monoclinic Ca-Ag-Ga compound CaAgGa4 in C2/m, No. 12, (001)-oriented surface, 15.5 Å slab | DFT (r2SCAN) | average nearest-neighbor distance 2.643 angstrom | film thickness t from the outermost nuclear positions 14.74 angstrom | minimum nearest-neighbour distance 2.500 angstrom
beta-lead dioxide in P4_2/mnm, No. 136, Cl-on-O substitution (Cl_O), 1 out of 16 | DFT (r2SCAN) | a 5.080 angstrom | c-axis lattice parameter 3.475 angstrom | avg. dopant–NN distance (3 neighbors) 2.606 angstrom | per-atom volume change ΔV/V0 5.293 %
rhombohedral Mg-Rh-Au-Ag compound Mg4RhAu2Ag in R-3m, No. 166, neutral Mg-site vacancy (V_Mg) (next to 1 Ag, 4 Au, 6 Mg and 3 Rh), 32-atom supercell, referenced to the pure elements | hybrid DFT (HSE06) (remark: doubtful: it includes the strain energy of another functional's geometry) | E_f 1.39 eV
orthorhombic palladium tin phosphide (Pd7SnP2) in Fmmm, No. 69, Pt-on-Pd substitution (Pt_Pd) (12-fold site), 1 out of 21 | optPBE-vdW | average DOS within approximately ±0.4 eV of the Fermi level 0.463 states/eV per atom